Calculated properties

Within MACE-MPA-0 (machine-learned potential), Nb4VCo5 [P4/mmm] is found to have a heat of formation of -0.09 eV/atom.

IrAsTe [#31] was studied in DFT-r2SCAN, where its Debye temperature derived from elastic moduli equals 347.9 K.

Ca2ScCu4Ge3 [#115] was studied in DFT-r2SCAN, where its electronic density of states near the Fermi level (within about 0.2 eV) equals 0.388 states/eV per atom.

LaPtGaO6 [#149] was studied in DFT-PBEsol, where its heat of formation equals -1.67 eV/atom.

RbK2Cu3P2 [#166] (+1.5% uniaxial deformation along [11-20]) was studied in DFT-HSE06, where its calculated Eg (direct) equals 2.053 eV, its strain energy per atom equals 0.436 meV/atom and its σ (uniaxial, tension positive) equals 0.377 GPa.

Hf2NbNi4Ge4 [#71] was studied in MACE-MPA-0 (machine-learned potential), where its mean atomic volume equals 14.7 Å^3/atom.

RbFeCl3 [#221] was studied in DFT-r2SCAN, where its mean atomic volume equals 24.0 Å^3/atom.

In4Al3As4Sb3 [#160] was studied in PET-OMAD-S (machine-learned potential), where its Voigt–Reuss–Hill shear modulus equals 23.26 GPa, its VRH Young's modulus equals 60.60 GPa, its elastic modulus C11 equals 84.65 GPa, its elastic modulus C12 equals 33.68 GPa, its elastic modulus C13 equals 31.62 GPa and its elastic modulus C33 equals 98.36 GPa.

Within DFT-HSE06, SnIn2GeP4 [#42] (+1.5% equibiaxial strain in (001)) is found to have a calculated energy band gap of 0.00 eV.

Within DFT (LDA), Ba2MgMoO6 [P4/mmm] (P4/mmm order with 33% unlike pairs) (remark: doubtful: it includes the strain energy of another functional's geometry) is found to have a total energy with respect to the Fm-3m-ordered phase of 173.4 meV/atom.

Na2LaYSe4 [#10] was studied in DFT-PBEsol, where its mean atomic volume equals 26.3 Å^3/atom.

Mn2Co4SiGe [P4/mmm] was studied in MACE-MPA-0 (machine-learned potential), where its bulk modulus K equals 194 GPa.

Within r2SCAN+D3(BJ), SO2 [Aea2] (at 0.5 GPa) is found to have an electron effective mass m* of 2.22 m₀.

K4Li2AlGaP4 [#23] ((001) plane strained biaxially by +1.5%, remaining dimensions unchanged) was studied in DFT-PBEsol, where its electron effective mass m* equals 0.65 m₀.

SiTe2 [#205] (+1.6% uniaxial deformation along [111]) was studied in HISS, where its calculated energy band gap equals 0.00 eV.

C15 ScCo2 was studied in DFT-PBEsol, where its electronic density of states near the Fermi level (within about 0.2 eV) equals 1.274 states/eV per atom, its spin polarisation of the electronic states near the Fermi level equals -27.66 % and its max. atomic spin moment ms equals 0.862 μ_B.